Calculated properties

crystal; symmetry; case; theory; average outward relaxation of the first-neighbor shell around the defect [Å]; largest displacement magnitude among host-lattice atoms [Å]
HfO8Zr3; P-4m2; neutral hafnium vacancy, 48-atom simulation cell; GGA-PBEsol; 0.086; 0.191
GeMg2O6Sn; R3; neutral magnesium vacancy (site 1 of 2), 40-atom simulation cell; GGA-PBE; 0.121; 0.216
AlGaIn2Sb4; R3m; neutral gallium vacancy, 32-atom simulation cell; GGA-PBEsol; -0.332; 0.806
rhombohedral BiFeO3; R3c; neutral Bi-on-Fe antisite, 30-atom cell; r²SCAN; 0.238; 0.312
GeRu4Si3; R3; neutral ruthenium vacancy (next to 1 Ge, 6 Ru and 6 Si), 32-atom simulation cell; r²SCAN; -0.058; 0.210
TiMoS3Se; P3m1; neutral Se vacancy, 24-atom cell; r2SCAN+D3(BJ); 0.235; 0.661
Au5Sr; P6/mmm; neutral gold vacancy (8-fold site), 54-atom simulation cell; r²SCAN; -0.082; 0.089
As3In6PSb2; P3m1; neutral phosphorus on the arsenic site (site 3 of 3), 36-atom simulation cell; GGA-PBE; -0.068; 0.069